orthorhombic perovskite YScO3, yttrium-site lanthanum (La(Y)), 1/8 substitution / r2SCAN+rVV10 (remark: doubtful: it includes the strain energy of another functional's geometry) / substitution energy 0.38 eV
Cu2CdSnS2Se2 [Fmm2, orthorhombic], selenium-site phosphorus (P(Se)), 1/8 substitution / HSE06 / substitution energy 1.55 eV
HfPt2Ni [P4/mmm, tetragonal], hafnium-site iron (Fe(Hf)), 1/8 substitution / SOGGA (remark: doubtful: it includes the strain energy of another functional's geometry) / substitution energy 3.06 eV
tetragonal SiS2 [I-42d], In substituting for Si, 1 in 16 / mBEEF (remark: doubtful: it includes the strain energy of another functional's geometry) / substitution energy 2.15 eV
InGaPAs [P2, monoclinic], indium-site lead (Pb(In)) (site 1 of 2), 1/6 substitution / HSE06 (remark: doubtful: it includes the strain energy of another functional's geometry) / substitution energy 1.78 eV
Sc4PtCu2Ga [R-3m], Y substituting for Sc (14-fold site), 1 in 16 / PET-OMAD-S (machine-learned potential) / substitution energy 0.23 eV
La2YSnN [P2/m], Zr substituting for Y, 1 in 6 / r2SCAN / substitution energy 0.76 eV
Nb2Mo2S3Se5 [P3m1, trigonal], selenium-site tellurium (Te(Se)) (site 2 of 5), 1/15 substitution / PET-OMat-S (machine-learned potential) (remark: doubtful: it includes the strain energy of another functional's geometry) / substitution energy 0.54 eV